Calculated properties

| formula | symmetry | system | functional | remark | result |
|---|---|---|---|---|---|
| the Ni adatom on Al/Ni-terminated CsCl-type NiAl(110) | - | ideal cut | r2SCAN + transition-state theory with r2SCAN vibrations | this method missed its lab check on pure metals' adatoms; uses lower magnetic states in which it wasn't relaxed | decimal logarithm of the defect diffusivity in cm²/s for surface migration across [001] at 300 °C -5.7; lg(δD) for surface mass transport, δD in cm³/s, T = 100 °C, across [001], stoichiometric crystal -35.9; lg(δD) for surface mass transport, δD in cm³/s, T = 300 °C, across [001], stoichiometric crystal -26.9; lg(δD) for surface mass transport, δD in cm³/s, T = 400 °C, across [001], stoichiometric crystal -24.4 |
| Ni adatom on Al-terminated D513 Ni2Al3(10-10) | - | ideal cut, lowest-energy termination | PBEsol + transition-state theory with r2SCAN vibrations | the same calculation in r2SCAN missed its lab check on pure metals' adatoms; a lower form of the defect may exist | decimal logarithm of the defect diffusivity in cm²/s for surface migration across [010] at 300 °C -13.8; lg(δD) for surface mass transport, δD in cm³/s, T = 100 °C, across [010], stoichiometric crystal -42.0; lg(δD) for surface mass transport, δD in cm³/s, T = 300 °C, across [010], stoichiometric crystal -30.6; lg(δD) for surface mass transport, δD in cm³/s, T = 400 °C, across [010], stoichiometric crystal -27.4 |
| Cu surface vacancy at the fcc Cu (110) surface | - | ideal cut | r2SCAN + transition-state theory with r2SCAN vibrations | this method missed its lab check on pure metals' adatoms | log₁₀(D_∥ / cm² s⁻¹) of the defect at 300 °C, parallel to [-110] -7.8; log10 [δ_sD_s (cm³/s)] parallel to [-110], 100 °C -22.9; log10 [δ_sD_s (cm³/s)] parallel to [-110], 300 °C -18.4; log10 [δ_sD_s (cm³/s)] parallel to [-110], 400 °C -17.1 |
| AlIr | Pm-3m, no. 221 | aluminum-on-iridium-site plus iridium monovacancy pair | r2SCAN + transition-state theory with r2SCAN vibrations | this method missed its lab check on diffusion in compounds | log10 of the defect diffusion coefficient in cm²/s at 300 °C -37.1 |
| Ti5Si3 | P63/mcm | Ti-Si divacancy | RPBE + transition-state theory with r2SCAN vibrations | the same calculation in r2SCAN missed its lab check on diffusion in compounds; uses lower magnetic states in which it wasn't relaxed | log10 D_defect (cm²/s) at 300 °C, in-plane (⊥ c) -18.0 |
| the Pd vacancy on Pd/Si-terminated Fe2P-type Pd2Si(11-21) | - | top atoms shifted to the lowest form found in the cut's own cell | RPBE + transition-state theory with r2SCAN vibrations | the same calculation in r2SCAN missed its lab check on pure metals' adatoms; the vibrations may not be converged with the k-points; the crystal distorts easily, so it may depend on the cell; may be far off, as the crystal is nearly unstable; the path runs obliquely to this direction | log₁₀(D_∥ / cm² s⁻¹) of the defect at 300 °C, parallel to [11-2] -9.9; decimal logarithm of the thickness-weighted surface mass diffusivity δD in cm³/s at 100 °C, [11-2] direction, in the stoichiometric crystal -29.5; decimal logarithm of the thickness-weighted surface mass diffusivity δD in cm³/s at 300 °C, [11-2] direction, in the stoichiometric crystal -22.6; decimal logarithm of the thickness-weighted surface mass diffusivity δD in cm³/s at 400 °C, [11-2] direction, in the stoichiometric crystal -20.7 |
| nickel monosilicide | Pnma, no. 62 | native silicon interstitial | r2SCAN + transition-state theory with r2SCAN vibrations | this method missed its lab check on diffusion in compounds; its lowest form is Si on Ni's site plus Ni interstitial | base-10 logarithm of the c-axis defect diffusivity in cm²/s at 300 °C -11.4 |
| AlHf | Cmcm, no. 63 | hafnium-on-aluminum-site plus aluminum monovacancy pair | PBEsol + transition-state theory with r2SCAN vibrations | the same calculation in r2SCAN missed its lab check on diffusion in compounds; a lower path may exist | log10 of the defect diffusion coefficient along the b axis in cm²/s at 300 °C -20.1 |
| lone iridium atom adsorbed on the (331) plane of its own fcc crystal (Ir) | - | ideal cut | PBEsol + transition-state theory with r2SCAN vibrations | the same calculation in r2SCAN missed its lab check | decimal logarithm of the defect diffusivity in cm²/s for surface migration across [-110] at 300 °C -16.8; log10 of the surface diffusivity δD_s perpendicular to [-110] in cm³/s at 100 °C -43.7; log10 of the surface diffusivity δD_s perpendicular to [-110] in cm³/s at 300 °C -31.5; log10 of the surface diffusivity δD_s perpendicular to [-110] in cm³/s at 400 °C -28.1 |
| the Lu vacancy on Lu-terminated C15 Al2Lu(100) | - | ideal cut, lowest-energy termination | RPBE + transition-state theory with r2SCAN vibrations | the same calculation in r2SCAN missed its lab check on pure metals' adatoms; a lower path may exist; this ideal face wouldn't be stable in equilibrium | log10 D_fast (defect diffusivity in cm²/s along the faster of two orthogonal surface axes, 300 °C) -18.3 |
| titanium disilicide | Fddd, no. 70 | titanium vacancy, with a the shortest axis and c the longest | PBEsol + transition-state theory with r2SCAN vibrations | the same calculation in r2SCAN missed its lab check on diffusion in compounds | log10 of the defect diffusion coefficient along the a axis in cm²/s at 300 °C -34.4 |
| NiAl3 | Pnma, no. 62 | nickel-on-aluminum-site plus aluminum monovacancy pair | r2SCAN + transition-state theory with r2SCAN vibrations | this method missed its lab check on diffusion in compounds; its lowest form is Ni vacancy plus 2 × Ni on Al's site; a lower path may exist | log10 of the defect diffusion coefficient along the a axis in cm²/s at 300 °C -11.5 |
| calcium disilicide | R-3m, no. 166 | native calcium interstitial | PBEsol + transition-state theory with r2SCAN vibrations | the same calculation in r2SCAN missed its lab check on diffusion in compounds; a lower path may exist | base-10 logarithm of the c-axis defect diffusivity in cm²/s at 300 °C -23.0 |
| TiAl2 | Cmmm, no. 65 | titanium-on-aluminum-site plus aluminum monovacancy pair, with the a axis shorter than b | r2SCAN + transition-state theory with r2SCAN vibrations | this method missed its lab check on diffusion in compounds; uses lower magnetic states in which it wasn't relaxed | log10 of the defect diffusion coefficient along the b axis in cm²/s at 300 °C -19.0 |
| Hf atom adsorbed on the Al-terminated (001) surface of D0_22 Al3Hf | - | top atoms shifted to the lowest form found in the cut's own cell | PBEsol + transition-state theory with r2SCAN vibrations | the same calculation in r2SCAN missed its lab check on pure metals' adatoms; its lowest form is Hf on Al's site plus Al adatom | log10 of the defect diffusion coefficient in cm²/s at 300 °C -24.3; log10 [δ_sD_s (cm³/s)], 100 °C, stoichiometric compound -57.2; log10 [δ_sD_s (cm³/s)], 300 °C, stoichiometric compound -40.9; log10 [δ_sD_s (cm³/s)], 400 °C, stoichiometric compound -36.4 |
| the Ca adatom on Ca-terminated CrB-type CaSi(010) | - | ideal cut, lowest-energy termination | RPBE + transition-state theory with r2SCAN vibrations | the same calculation in r2SCAN missed its lab check on pure metals' adatoms; uses lower magnetic states in which it wasn't relaxed | decimal logarithm of the defect diffusivity in cm²/s for surface migration across [001] at 300 °C -6.8; lg(δD) for surface mass transport, δD in cm³/s, T = 100 °C, across [001], stoichiometric crystal -35.8; lg(δD) for surface mass transport, δD in cm³/s, T = 300 °C, across [001], stoichiometric crystal -26.5; lg(δD) for surface mass transport, δD in cm³/s, T = 400 °C, across [001], stoichiometric crystal -23.9 |